{"formula": "ZrCuCsS3", "sg": "Cmcm, #63", "xc": "vdW-DF-cx", "ΔE_f [eV per atom]": -1.39}